iodine transfer from adsorbed SiFI to the Si-terminated (10-11) surface of hexagonal MoSi2 to form adsorbed SiF by RPBE//rev-vdW-DF2 (remark: not checked against measurements; the surface itself rearranges) → reaction energy for separately adsorbed reactants and products -0.50 eV
amorphous InGaZnO4 of low density (5.53 g/cm³), O atom (bonded to 1 Ga and 3 Zn; 3.12 Å from the defect) at interstitial H (charge -1; as a hydroxyl; nearest metals Zn at 2.4 Å, Zn at 2.5 Å, Zn at 2.7 Å, In at 3.2 Å and Ga at 3.3 Å) by LAK on r2SCAN geometries (remark: such values missed their lab check; a learned potential made the glass; it may ionize in a larger cell; metals trap two of the electrons, and in HSE06 such forms are almost never as stable as charge +1; includes a lasting rearrangement of the glass) → ¹⁷O quadrupole coupling constant (C_Q) 1.92 MHz